First-principles data

With r2SCAN, we obtain for a Ga atom (bonded to 4 O; 3.75 Å from the defect) at an O vacancy (charge +2; the missing O was bonded to 1 Ga and 2 Zn; nearest metals Ga at 2.0 Å, Ga at 3.0 Å, Zn at 3.0 Å, Zn at 3.0 Å and Ga at 3.1 Å) in InGaZnO4 (amorphous, quench rate = 270 K/ps) (remark: not checked against measurements; a learned potential made the glass; includes a lasting rearrangement of the glass; without the cell's charged background, about 0.2 eV higher per unit of positive charge; with the core hole its sign may differ) an initial-state contribution to the Ga 1s binding energy shift from the average over Ga atoms in the defect-free film of 0.08 eV and a ΔEB(Ga 1s, initial state) with respect to the same site in the defect-free cell of 0.20 eV.
With r2SCAN, we obtain for a Ga atom (bonded to 4 O; 2.46 Å from the defect) at an O vacancy (charge 0; the missing O was bonded to 3 Ga; nearest metals Ga at 1.2 Å, Ga at 1.9 Å, Ga at 2.5 Å, Ga at 3.3 Å and Ga at 3.4 Å) in a-Ga2O3 (remark: not checked against measurements; a learned potential made the glass; includes a lasting rearrangement of the glass; with the core hole its sign may differ) an initial-state contribution to the Ga 1s binding energy shift from the average over Ga atoms in the defect-free film of 0.59 eV and a ΔEB(Ga 1s, initial state) with respect to the same site in the defect-free cell of 0.33 eV.
Calculations on a Ga atom (neighbours O at 1.81, 1.82 and 1.87 Å; H at 1.65 Å; nearest metal Ga at 2.81 Å; 1.65 Å from the defect) at an O vacancy holding one H (charge +1; as H on metal; the missing O was bonded to 3 Ga; nearest metals Ga at 1.7 Å, Ga at 2.0 Å, Ga at 2.2 Å, Ga at 3.5 Å and Ga at 3.5 Å) in a-In–Ga–Zn–O with cation ratio In:Ga:Zn = 1:3:2 with r2SCAN (remark: not checked against measurements; a learned potential made the glass; without the cell's charged background, about 0.2 eV higher per unit of positive charge; with the core hole its sign may differ) yield an initial-state contribution to the Ga 1s binding energy shift from the average over Ga atoms in the defect-free film of 0.37 eV and a ΔEB(Ga 1s, initial state) with respect to the same site in the defect-free cell of 0.29 eV.
Calculations on a Ga atom (bonded to 4 O; 2.84 Å from the defect) at interstitial H (charge +1; as a hydroxyl; nearest metals Zn at 2.3 Å, In at 2.6 Å, In at 2.8 Å, Ga at 2.8 Å and Zn at 3.3 Å) in a-In–Ga–Zn–O with cation ratio In:Ga:Zn = 1:1:2 with r2SCAN (remark: not checked against measurements; a learned potential made the glass; without the cell's charged background, about 0.2 eV higher per unit of positive charge; with the core hole its sign may differ) yield an initial-state contribution to the Ga 1s binding energy shift from the average over Ga atoms in the defect-free film of -0.01 eV and a ΔEB(Ga 1s, initial state) with respect to the same site in the defect-free cell of 0.11 eV.